Formula & Case & Method & Remark & Adsorption energy (negative if bound) [eV] \\
\hline
CH3 adsorbed on α-cristobalite SiO2(101) with 4.9 × 10¹⁴ single silanols per cm² & coverage 0.61 per nm², intact & r2SCAN+rVV10 & this method missed its lab check & -0.23 \\